At the GFN1-xTB (tight binding) level, AlGa4P4Sb [Imm2, no. 44] (ε_biax = -3% in the (001) plane) shows an energy relative to the unstrained cell of 13.96 meV/atom and a mean in-plane stress, positive in tension of -3.344 GPa.

According to PET-OMat-S (machine-learned potential), CdCa4SrSe6 [C2/m, no. 12] (-3.6% biaxial (010) strain at constant perpendicular cell length) has an energy relative to the unstrained cell of 27.28 meV/atom and a mean in-plane stress, positive in tension of -4.896 GPa.

At the PET-OMat-S (machine-learned potential) level, InRh3Mg2 [Cmmm, no. 65] (-2.25% [100] uniaxial strain) shows an energy relative to the unstrained cell of 4.301 meV/atom and a uniaxial stress, positive in tension of -3.841 GPa.

At the SevenNet-l3i5 (machine-learned potential) level, ilmenite TiNiO3 [R-3, no. 148] (-1% [0001] uniaxial strain) (remark: not the ground state) shows an energy relative to the unstrained cell of 0.577 meV/atom and a uniaxial stress, positive in tension of -1.772 GPa.